DFT results

Compound & Space group & Case & Theory & Remark & Result \\
\hline
HgZnSeTe & R3m & -2% biaxial strain in the (10-10) plane & SevenNet-l3i5 (machine-learned potential) & without LO-TO splitting & highest zone-center phonon 169 cm-1 \\
GaIn5N6 & P3m1 & +1.2% uniaxial strain along [0001] & SevenNet-0 (machine-learned potential) & - & energy relative to the unstrained cell 1.174 meV/atom; uniaxial stress, positive in tension 2.066 GPa \\
Zn2MgO3 & #44 & - & DFT (LDA) & - & volume 11.4 Å³/atom \\
CuSnO2 & P4mm & at 2 GPa & r²SCAN+D3(BJ) & - & density of states within about 0.2 eV of the Fermi level 0.383 states/eV per atom; mean Fermi velocity 3.742 10⁵ m/s \\